According to r2SCAN meta-GGA, Ga at an interstitial site in monoclinic Ti<sub>3</sub>NbC in C2/m (remark: with one Nb atom pushed out of its site, with the framework broken) has a binding energy of an extra gallium atom to the host lattice of -0.77 eV.
At the r2SCAN meta-GGA level, Ga at an interstitial site in orthorhombic Co<sub>3</sub>Pt<sub>5</sub> in Cmmm (remark: with one Co atom pushed out of its site, with the framework broken) shows a binding energy of an extra gallium atom to the host lattice of -1.19 eV.
According to r2SCAN meta-GGA, Ga at an interstitial site in orthorhombic Lu<sub>2</sub>ZrO<sub>5</sub> in Cmcm has a binding energy of an extra gallium atom to the host lattice of -2.92 eV, a volume change on inserting one Ga atom of 5.7 Å^3 and a net cell magnetic moment change ΔM for one added Ga atom of 1 Bohr magnetons.
At the r2SCAN meta-GGA level, interstitial Ga in Zr3NbC4 in R-3m (remark: with one C atom pushed out of its site, with the framework broken) shows a binding energy of an extra gallium atom to the host lattice of -4.97 eV.
According to r2SCAN meta-GGA, Ga at an interstitial site in trigonal TaNbC in P3m1 has a binding energy of an extra gallium atom to the host lattice of -3.96 eV, a volume change on inserting one Ga atom of 18.4 Å^3 and a net cell magnetic moment change ΔM for one added Ga atom of 0.00 Bohr magnetons.